Formula, Symmetry, Method, Remark, Formation energy referenced to the R-3 phases of HfNb3S6 and HfV3S6 [meV atom⁻¹]
triclinic Hf2Nb3V3S12, P1, LDA, doubtful: it includes the strain energy of another functional's geometry, 7.616